crystal, case, method, remark, isotropic ¹¹⁵In hyperfine coupling [MHz], principal ¹¹⁵In hyperfine value (smallest in size) [MHz], principal ¹¹⁵In hyperfine value (middle in size) [MHz], principal ¹¹⁵In hyperfine value (largest in size) [MHz]
amorphous InGaZnO4 of low density (5.24 g/cm³), "In atom (neighbours O at 2.07, 2.08 and 2.15 Å; nearest metal Ga at 2.93 Å; 1.99 Å from the defect) with the most spin in its sphere at an O vacancy with one H 2.5 Å away (charge 0; as H on metal; the missing O was bonded to 1 In, 1 Ga and 1 Zn; the metals nearest to the vacant site are In at 2.0 Å, Zn at 2.2 Å, In at 2.6 Å, Ga at 3.1 Å and Zn at 3.1 Å)", DFT (r2SCAN), not checked against measurements; a learned potential made the glass; this method's Ga and In couplings were 30 to 70% too small in two measured radicals; the isotropic part lacks core polarization; this form is never the stable one in HSE06, 4131, 4012, 4013, 4368
amorphous In-Ga-Zn oxide (In:Ga:Zn = 2:3:1), "In atom (neighbours O at 2.06, 2.13, 2.13 and 2.18 Å; nearest metal Ga at 3.11 Å; 2.47 Å from the defect) at an O vacancy holding one H (charge 0; as H on metal; the missing O was bonded to 2 In and 2 Ga; nearest metals Ga at 2.0 Å, Ga at 2.0 Å, In at 2.5 Å, In at 2.5 Å and In at 3.5 Å)", DFT (r2SCAN), not checked against measurements; a learned potential made the glass; this method's Ga and In couplings were 30 to 70% too small in two measured radicals; the isotropic part lacks core polarization; this form is never the stable one in HSE06, 163, 144, 147, 197